silanol-terminated α-quartz SiO₂(0001) slab (geminal SiOH: 9.7 nm⁻²), surface O atom (bonded to H and Si, and to B of the adsorbate; donating an H bond to O; 0.2 Å below the adsorbate-free surface's top heavy atom) beside intact adsorbed BH3, at a coverage of 0.70/nm² | r²SCAN ΔSCF on r²SCAN+rVV10 geometries (remark: its lab check passed, but had no case like this) | O 1s binding energy (referenced to the vacuum level of the adsorbate-free surface, calibrated to one measured line): 539.18 eV | ΔE_B(O 1s) relative to the substrate line: 1.18 eV | O 1s CLS in the initial-state approximation, relative to the substrate peak: 0.97 eV | final-state contribution to the O 1s core-level shift relative to the substrate peak: 0.21 eV